DFT results

Task: estimate the revTPSS result for Cu₄CdCaO₆ (Pmm2, no. 25).
Answer: density of states within about 0.4 eV of the Fermi level 0.292 states/eV per atom